MnZrNbN2 [P4/nmm]
functional: r2SCAN meta-GGA
D_calc: 7.40 g/cm^3
formation energy with respect to competing phases: 83 meV per atom
cohesive energy E_c: 6.22 eV atom⁻¹
density of states at the Fermi level: 0.31 per eV per atom

CuPdO2 [I4_1/amd]
functional: r2SCAN+U
D_calc: 7.18 g/cm^3

GaNbTe3 [C2/m]
functional: r2SCAN+rVV10
D_calc: 6.31 g/cm^3
formation energy with respect to competing phases: 107 meV per atom
cohesive energy E_c: 3.85 eV atom⁻¹

TbZrVO6 [C2/c]
functional: r2SCAN meta-GGA
D_calc: 6.24 g/cm^3
formation energy with respect to competing phases: 73 meV per atom

Mg3Mn2N4 [I4/mmm]
functional: r2SCAN meta-GGA
D_calc: 4.18 g/cm^3
formation energy with respect to competing phases: 237 meV per atom
cohesive energy E_c: 4.01 eV atom⁻¹
density of states at the Fermi level: 0.16 per eV per atom

VPo2 [C2/m]
functional: r2SCAN+rVV10
D_calc: 9.13 g/cm^3
formation energy with respect to competing phases: 72 meV per atom
cohesive energy E_c: 3.46 eV atom⁻¹
density of states at the Fermi level: 0.52 per eV per atom

HfCuAg2 [P2_1/m]
functional: r2SCAN meta-GGA
D_calc: 11.15 g/cm^3
formation energy with respect to competing phases: 34 meV per atom
cohesive energy E_c: 4.06 eV atom⁻¹
density of states at the Fermi level: 0.32 per eV per atom

Fe2Nb4O13 [P-1]
functional: r2SCAN+U+rVV10
D_calc: 5.37 g/cm^3

Co3Pt [Pmmn]
functional: r2SCAN meta-GGA
D_calc: 12.87 g/cm^3
formation energy with respect to competing phases: 21 meV per atom
cohesive energy E_c: 5.06 eV atom⁻¹
density of states at the Fermi level: 0.51 per eV per atom

Na2HgSn [Cmcm]
functional: r2SCAN+rVV10
D_calc: 5.48 g/cm^3
formation energy with respect to competing phases: 35 meV per atom
cohesive energy E_c: 1.87 eV atom⁻¹
density of states at the Fermi level: 0.17 per eV per atom

SmAgUO5 [P2_1/c]
functional: r2SCAN meta-GGA
D_calc: 8.00 g/cm^3
formation energy with respect to competing phases: 46 meV per atom

BiMoSbSe5 [P-1]
functional: r2SCAN+rVV10
D_calc: 6.64 g/cm^3
formation energy with respect to competing phases: 44 meV per atom
cohesive energy E_c: 3.57 eV atom⁻¹